Calculated properties

η-Ti<sub>3</sub>N<sub>2</sub>(11-20) surface in R-3m, #166, 4.5 Å thin film; DFT (LDA); calculated band-gap energy 0.00 eV
Mn4GaAl5 in C2/m, (100) surface, 11.8 Å film; DFT-r2SCAN; magnetic moment 1.29 μ_B/atom
tetragonal silver tetraiodomercurate, neutral mercury-on-silver antisite (Hg<sub>Ag</sub>) (site 1 of 2), calculated in a cell of 35 atoms; DFT-PBEsol (remark: doubtful); net spin magnetic moment per cell 0.250 μ_B; largest on-site spin moment 0.070 μ_B
gray As in R-3m, sheet, 1 layer; DFT (LDA); valence band maximum below the vacuum level 5.47 eV